Calculated properties

We ran a mean-field microkinetic model on optB88-vdW//rev-vdW-DF2 (worse than guessing on published processes) on thermal atomic layer deposition of rhodium on Rh(211) from (1,3-butadiene)(cyclopentadienyl)rhodium with N₂H₄ as the co-reactant (doses: 10 Pa for 2 s then 100 Pa for 10 s, with 5 s purges) (remark: this model missed its lab check; every site acts as a step edge in the model; the precursor already loosens a ligand as it lands; the model has no sink for the precursor's carbon, so any that stays limits growth; no sign that the precursor is stable) and found that its upper temperature limit of the ALD window (scanned from 50 to 400 °C) is 400 °C.
We ran a mean-field microkinetic model on r²SCAN+rVV10//rev-vdW-DF2 (worse than guessing on published processes) on thermal ALD of Ir on Ir(111) using Ir(Me-amd)(CO)₂ and O₃ (doses: 10 Pa for 2 s then 100 Pa for 10 s, with 5 s purges, Me-amd: N,N'-dimethylacetamidinate) (remark: this model missed its lab check; the model has no sink for the precursor's carbon, so any that stays limits growth; no sign that the precursor is stable; saturation is unsure, as dense layers rebuild the surface) and found that its upper temperature limit of the ALD window (scanned from 50 to 400 °C) is 350 °C.
We ran a mean-field microkinetic model on optB88-vdW//rev-vdW-DF2 (worse than guessing on published processes) on Mo thermal ALD process Mo(CH₂CHCHCH₂)₃/O₂/CH₃OH on Mo(110) (doses: 10 Pa for 2 s then 100 Pa for 10 s then 100 Pa for 10 s, with 5 s purges) (remark: this model missed its lab check; the precursor already loosens a ligand as it lands; the model has no sink for the precursor's carbon, so any that stays limits growth; no sign that the precursor is stable; saturation is unsure, as dense layers rebuild the surface) and found that its upper temperature limit of the ALD window (scanned from 50 to 400 °C) is 400 °C.
We ran a mean-field microkinetic model on optB88-vdW//rev-vdW-DF2 (worse than guessing on published processes) on thermal ALD of RhSi on Si-terminated MnP-type RhSi(011) (axes b < a < c) from Rh(acac)(CO)2, then SiH4, then H2 (doses: 10 Pa for 2 s then 100 Pa for 10 s then 100 Pa for 10 s, with 5 s purges, acac: acetylacetonate) (remark: this model missed its lab check; growth from the precursor alone may be false; the precursor already loosens a ligand as it lands; the model has no sink for the precursor's carbon, so any that stays limits growth; no sign that the precursor is stable) and found that its upper temperature limit of the ALD window (scanned from 50 to 400 °C) is 400 °C.
When thermal ALD of RuSi on Ru/Si-terminated CsCl-type RuSi(110) from Ru(chd)(CO)3, then SiCl4, then H2 (doses: 10 Pa for 2 s then 100 Pa for 10 s then 100 Pa for 10 s, with 5 s purges, chd: 1,3-cyclohexadiene) is calculated with a mean-field microkinetic model on rev-vdW-DF2 (worse than guessing on published processes) (remark: this model missed its lab check; growth from the precursor alone may be false; the model has no sink for the precursor's carbon, so any that stays limits growth; no sign that the precursor is stable; some by-products' volatility is assumed; rests on which adsorbates are assumed to crowd each other; the precursor may go on decomposing, so the real window may end far lower; the film may be impure), the upper temperature limit of the ALD window (scanned from 50 to 400 °C) is 400 °C.
We ran a mean-field microkinetic model on rev-vdW-DF2 (worse than guessing on published processes) on thermal ALD of Ni2Si on Ni-terminated δ-Ni2Si(100) (axes b < a < c) from Ni(tmeda)Cl2, then SiHCl3, then H2 (doses: 10 Pa for 2 s then 100 Pa for 10 s then 100 Pa for 10 s, with 5 s purges, tmeda: tetramethylethylenediamine) (remark: this model missed its lab check; growth from the precursor alone may be false; the model has no sink for the precursor's carbon, so any that stays limits growth; no sign that the precursor is stable; some by-products' volatility is assumed; the precursor may go on decomposing, so the real window may end far lower; the window has gaps; a dose's limit may be the assumed depth at some temperatures) and found that its upper temperature limit of the ALD window (scanned from 50 to 400 °C) is 400 °C.
We ran a mean-field microkinetic model on optB88-vdW//rev-vdW-DF2 (worse than guessing on published processes) on Ru growth on Ru(10-15) by thermal ALD with alternating pulses of Ru(acac)3 and O₃ (doses: 10 Pa for 2 s then 100 Pa for 10 s, with 5 s purges, acac: acetylacetonate) (remark: this model missed its lab check; every site acts as a step edge in the model; the precursor already loosens a ligand as it lands; the model has no sink for the precursor's carbon, so any that stays limits growth; no sign that the precursor is stable; saturation is unsure, as dense layers rebuild the surface) and found that its upper temperature limit of the ALD window (scanned from 50 to 400 °C) is 400 °C.
When thermal ALD of NbSi2 on Si-terminated NbSi2(10-12) from NbI5, then SiH4, then H2 (doses: 10 Pa for 2 s then 100 Pa for 10 s then 100 Pa for 10 s, with 5 s purges) is calculated with a mean-field microkinetic model on rev-vdW-DF2 (worse than guessing on published processes) (remark: this model missed its lab check; saturation is unsure, as dense layers rebuild the surface; rests on which adsorbates are assumed to crowd each other; the precursor may go on decomposing, so the real window may end far lower; by-products leave only because the model's crowding weakens their binding; near this end, the outcome rests on a by-product's vapour pressure, which is very unsure), the upper temperature limit of the ALD window (scanned from 50 to 400 °C) is 125 °C.